Simulation summary

1. ScPd2Ni (space group P4/mmm): PBEsol density of states N(E) averaged over approximately E_F ± 0.4 eV 0.898 states/eV per atom, spin polarisation near the Fermi level -17.69 %, max. atomic spin moment m_s 0.243 Bohr magnetons
2. BaPbTa15O32 (space group R3): HSEsol density of states N(E) averaged over approximately E_F ± 0.4 eV 0.111 states/eV per atom
3. AuCu3 (space group I4/mmm), neutral point defect v_Au, 32-atom cell: PBEsol density of states N(E) averaged over approximately E_F ± 0.4 eV 0.308 states/eV per atom
4. ordered Hf0.2Ti0.8Te2 (space group P-3m1): r²SCAN+D3(BJ)-ATM density of states N(E) averaged over approximately E_F ± 0.4 eV 0.445 states/eV per atom
5. TiV2MoN4 (space group P3m1), neutral V vacancy (site 1 of 2), 32-atom cell: TASK density of states N(E) averaged over approximately E_F ± 0.4 eV 0.468 states/eV per atom
6. TaNb5As2P4 (space group Cm), neutral O interstitial, 36-atom cell: r2SCAN density of states N(E) averaged over approximately E_F ± 0.4 eV 0.240 states/eV per atom
7. Si3CGe2 (space group P3m1), point defect As_Ge (site 1 of 2), 1 in 8: r2SCAN density of states N(E) averaged over approximately E_F ± 0.4 eV 0.116 states/eV per atom
8. Au4In3Sn3Sb2 (space group Cm), neutral point defect v_Au (next to 5 In and 3 Sb), 36-atom cell: HSE06 density of states N(E) averaged over approximately E_F ± 0.4 eV 0.350 states/eV per atom
9. CaY2HfAs4 (space group P2/m), neutral Y vacancy (site 1 of 2), 32-atom cell: r2SCAN density of states N(E) averaged over approximately E_F ± 0.4 eV 0.287 states/eV per atom
10. Sr3Ga8 (space group C2/m): HSE06 density of states N(E) averaged over approximately E_F ± 0.4 eV 0.298 states/eV per atom
11. In4N2AsSb (space group Pmm2), neutral point defect Sb_As, 32-atom cell: r²SCAN+SOC density of states N(E) averaged over approximately E_F ± 0.4 eV 0.223 states/eV per atom
12. ZrNbV2Ge2 (space group P4mm), point defect Cr_Nb, 1 in 4: mBEEF density of states N(E) averaged over approximately E_F ± 0.4 eV 0.512 states/eV per atom, spin polarisation near the Fermi level 6.92 %, total spin magnetic moment of the cell 2.645 Bohr magnetons, max. atomic spin moment m_s 3.404 Bohr magnetons
13. Zr5P2Se4 (space group C2/m), neutral point defect P_Zr (site 3 of 3), 33-atom cell: rev-vdW-DF2 density of states N(E) averaged over approximately E_F ± 0.4 eV 0.351 states/eV per atom
14. CaZrFe4Si4 (space group P4/mmm): r2SCAN (remark: doubtful: it relaxed to a cell whose proportions differ from the given one's by over 8%) density of states N(E) averaged over approximately E_F ± 0.4 eV 0.455 states/eV per atom, spin polarisation near the Fermi level -8.39 %, max. atomic spin moment m_s 2.566 Bohr magnetons
15. Sc2SbSe (space group P-6m2): LDA density of states N(E) averaged over approximately E_F ± 0.4 eV 0.548 states/eV per atom
16. Ba5SrZn6Ga2 (space group P1), far pair: BEEF-vdW density of states N(E) averaged over approximately E_F ± 0.4 eV 0.837 states/eV per atom